Calculated properties

Q: What does r2SCAN give for a dilute Ge solute in alpha-MoSi2 in I4/mmm (remark: it replaces Si)?
A: The E_sol at the solubility limit is 0.23 eV and the volume change of the host lattice is 2.5 Å³ per solute atom.

Task: estimate the r2SCAN result for a dilute Si solute in TaW in Pm-3m (remark: it replaces W).
Answer: E_sol at the solubility limit 1.17 eV and volume change of the host lattice -1.7 Å³ per solute atom